## ScCuSe2 (space group P-421m, No. 113), constrained to the ScCuS2 lattice
GAM results
remark: doubtful
static εr: 24

## CuZnHgBS4 (space group I-4, No. 82)
HSEsol results
me*: 0.22 m_0

## VZnBr4 (space group C2/m, No. 12), constrained to the VCdBr4 lattice
HSE06+D3(BJ) results
minimum optical phonon frequency ω_min at the Γ point (imaginary modes negative): 68.61 1/cm

## Rb2CdF6 (space group Fm-3m, No. 225)
WC results
remark: doubtful: a missing or small moment may come from starting with too little spin, or none
near-Fermi-level density of states (DOS, window half-width ≈ 0.2 eV): 1.014 states/eV per atom